P on Si's site next to interstitial H in alpha-quartz SiO2 (P3221) (charge -1, spin 1/2, about C1 symmetry, nucleus: O with 1 Si at 1.59 Å and 1 P at 1.73 Å, 1.73 Å from the atom with the most spin) was studied in HSE06 (remark: this charge is never the stable one), where its ¹⁷O HFC principal value Aii (lowest in magnitude) equals -20.4 MHz, its intermediate-magnitude principal value of the ¹⁷O hyperfine tensor equals -20.6 MHz, its ¹⁷O principal hyperfine coupling constant (largest in magnitude) equals -64.9 MHz and its core-polarization contribution to the ¹⁷O isotropic hyperfine coupling constant equals 11.5 MHz.
A substitutional Y impurity at the Al site in alpha-aluminum oxide (R3̄c) (charge +1, spin 1/2, about C1 symmetry, nucleus: O with 3 Al at 1.88 to 1.99 Å, with the most spin) was studied in HSE06, where its ¹⁷O HFC principal value Aii (lowest in magnitude) equals 60.5 MHz, its intermediate-magnitude principal value of the ¹⁷O hyperfine tensor equals 60.7 MHz, its ¹⁷O principal hyperfine coupling constant (largest in magnitude) equals -254 MHz and its core-polarization contribution to the ¹⁷O isotropic hyperfine coupling constant equals 88.4 MHz.
Si on Hf's site next to interstitial O in monoclinic HfO2 (P21/c) (charge +1, spin 1/2, about C1 symmetry, nucleus: O with 1 Si at 1.77 Å and 2 Hf at 2.08 to 2.18 Å, 2.28 Å from the atom with the most spin) was studied in HSE06, where its ¹⁷O HFC principal value Aii (lowest in magnitude) equals -1.63 MHz, its intermediate-magnitude principal value of the ¹⁷O hyperfine tensor equals -1.71 MHz, its ¹⁷O principal hyperfine coupling constant (largest in magnitude) equals -45.6 MHz and its core-polarization contribution to the ¹⁷O isotropic hyperfine coupling constant equals 12.1 MHz.
A substitutional Fe impurity at the Zr site in monoclinic zirconium dioxide (charge +1, spin 5/2, about C1 symmetry, nucleus: O with 1 Fe at 1.87 Å and 2 Zr at 2.11 Å, 1.87 Å from the atom with the most spin) was studied in HSE06, where its ¹⁷O HFC principal value Aii (lowest in magnitude) equals -3.42 MHz, its intermediate-magnitude principal value of the ¹⁷O hyperfine tensor equals 4.30 MHz, its ¹⁷O principal hyperfine coupling constant (largest in magnitude) equals -9.73 MHz and its core-polarization contribution to the ¹⁷O isotropic hyperfine coupling constant equals -0.43 MHz.
Within HSE06, Os on Ga's site in InGaZnO4 (P2/m) (Ga and Zn ordered in rows, charge +3, spin 1, about Cs symmetry, nucleus: O with 1 Os at 1.76 Å and 2 Zn at 2.15 Å, 1.76 Å from the atom with the most spin) is found to have a ¹⁷O HFC principal value Aii (lowest in magnitude) of 7.28 MHz, an intermediate-magnitude principal value of the ¹⁷O hyperfine tensor of 8.52 MHz, a ¹⁷O principal hyperfine coupling constant (largest in magnitude) of -37.6 MHz and a core-polarization contribution to the ¹⁷O isotropic hyperfine coupling constant of 10.4 MHz.